DFT results

Formula; Symmetry; System; Method; Ionisation energy [eV]
Pb3O4; Pbam; (100) surface, 13.6 Å film; GGA-PBEsol; 6.05
rhombohedral PbMgF₆; R3̄; (112̄0) face, t_film = 10.6 Å; r2SCAN+SOC; 9.68
hexagonal AlGa₂Sb₃; P6₃mc; (101̄0) face, t_film = 3.7 Å; HISS+SOC; 5.63
tetragonal AlAgMg₂S₄; I4̄2m; (100) face, t_film = 14.2 Å; PBEsol+D3(BJ); 6.04
orthorhombic ordered ZnSe₀.₄Te₀.₆; Imm2; (100) face, t_film = 6.3 Å; r²SCAN; 5.66
monoclinic CdC₄N₂H₄Cl₂; C2/m; (100) face, t_film = 11.5 Å; MS-B86bl; 6.43
InGaPSb; P3m1; (11-20) surface, 8.4 Å film; r2SCAN+D3(BJ); 5.04
BaAu2GeTe4; I222; (010) surface, 4.0 Å film; HSE; 5.73